Calculated properties

| crystal | functional | remark | result |
|---|---|---|---|
| R-3m SrSn2As2 (0001)/Pbca ZnSb (100) | r2SCAN+rVV10 | this method failed a lab check: work of separation | work of separation 0.403 J/m² |
| P6_3/mmc Na3Sb (0001)/Fd-3m Ge (111) | r2SCAN+rVV10 | - | work of separation 0.894 J/m²; closest atomic contact across the interface 2.76 Å; potential step due to the interface dipole -2.71 eV |
| Pm-3m KHgF3 (110)/R-3m RbSmS2 (10-14) | r2SCAN+rVV10 | - | work of separation 0.964 J/m²; closest atomic contact across the interface 2.17 Å; potential step due to the interface dipole 0.957 eV |
| Fddd TiSi2 (111)/Pnma CaSnO3 (001) | r2SCAN+rVV10 | this method failed a lab check: work of separation | work of separation 2.10 J/m² |
| Fm-3m ScS(100) on R-3m Sb(0001) | r2SCAN+rVV10 | - | work of separation 0.737 J/m²; closest atomic contact across the interface 3.05 Å; ΔΦ (ScS relative to Sb) -1.51 eV |
| Pnma TlAgTe(001) on R-3c Ga2O3(0001) | r2SCAN+rVV10 | - | work of separation 0.895 J/m²; closest atomic contact across the interface 2.49 Å; potential step due to the interface dipole -0.903 eV |
| R-3c LaCuO3 (11-20)/Fm-3m Yb (110), lattice match 2 | r2SCAN+rVV10 | - | work of separation 5.03 J/m²; closest atomic contact across the interface 2.09 Å |
| Pm-3m Ba3SnO (110)/P6_3/mmc V2AlC (0001), lattice match 2 | r2SCAN+rVV10 | - | work of separation 1.33 J/m²; closest atomic contact across the interface 2.69 Å; ΔΦ (Ba3SnO relative to V2AlC) -3.09 eV |
| P4/mmm TiAl(110) on Pnnm CrB4(101) | r2SCAN+rVV10 | - | work of separation 4.07 J/m²; closest atomic contact across the interface 2.25 Å; ΔΦ (TiAl relative to CrB4) -1.10 eV |
| P4/mbm KAlF4 (001)/P2/c ScNbO4 (010) | r2SCAN+rVV10 | - | work of separation 0.329 J/m²; closest atomic contact across the interface 2.70 Å; potential step due to the interface dipole -1.05 eV |
| Fm-3m RbF (100)/I4/mmm Rb2HgO2 (001) | r2SCAN+rVV10 | - | work of separation 0.569 J/m²; closest atomic contact across the interface 2.68 Å; potential step due to the interface dipole 1.07 eV |
| Fm-3m Al(111) on Cm B4C(010) | r2SCAN+rVV10 | this method failed a lab check: work of separation | work of separation 3.25 J/m² |
| Fm-3m RbF (100)/Pm-3m ScF3 (110), lattice match 2 | r2SCAN+rVV10 | - | work of separation 0.924 J/m²; closest atomic contact across the interface 1.98 Å; potential step due to the interface dipole -4.03 eV |
| P2_1/c HfO2 (111)/I-42m Ag2ZnSnS4 (110) | r2SCAN+rVV10 | - | work of separation 0.789 J/m²; closest atomic contact across the interface 2.00 Å; potential step due to the interface dipole -0.428 eV |
| P6_3/mcm Hf5Ge3 (10-10)/F-43m AlP (110) | r2SCAN+rVV10 | this method failed a lab check: work of separation | work of separation 2.62 J/m² |
| F-43m GaSb (110)/Pm-3m BaSnO3 (100) | r2SCAN+rVV10 | - | work of separation 0.910 J/m²; closest atomic contact across the interface 1.91 Å; potential step due to the interface dipole 0.213 eV |